Computed values

Formula & Space group & Theory & Result \\
\hline
α-TiNI & Pmmn & HSE06+D3 & calculated band gap Eg 0.48 eV \\
HfTiMn4Rh6 & C2/m & DFT-PBE & heat of formation -0.46 eV per atom \\
IrSbTe & Pca21 & DFT-r2SCAN & total magnetic moment per atom 0.00 μB per atom \\
Ca2PCl & R-3m & evGW0 & calculated band gap Eg 3.06 eV \\
Sr2CoRuO6 & C2/m & r2SCAN+U & total magnetic moment per atom 0.10 μB per atom \\
EuPtSi & P213 & DFT-PBE & total magnetic moment per atom 2.30 μB per atom \\
Be5Cl4F6 & P-4 & DFT-HSE06 & calculated band gap Eg 7.88 eV \\
EuBiO4 & P2/c & r2SCAN+rVV10 & heat of formation -1.99 eV per atom \\
Cs2AgAuCl6 & P4/mbm & r2SCAN+rVV10 & crystallographic density Dx 3.97 g/cm^3; decomposition energy (negative if stable) 93 meV atom⁻¹; E_coh 2.93 eV per atom \\
Fe2Ti2O7 & Cm & r2SCAN+U & maximum local magnetic moment 3.88 μ_B; magnetic polarization J 0.00 T; ferromagnetic stabilization energy relative to the lowest competing magnetic order -156.4 meV per magnetic atom \\
Rb2ReI2Br4 & I4/m & r2SCAN+rVV10 & total magnetic moment per atom 0.00 μB per atom \\
potassium pentafluoroaluminate & P4/mmm & DFT-HSE06 & calculated band gap Eg 8.50 eV \\